Computed values

When Pt2Si (No. 139) (pure shear stress on the (011) plane in the [100] direction) is calculated with DFT (r2SCAN) (remark: this method missed its lab check), the ratio of ideal shear strength to shear modulus is 0.081.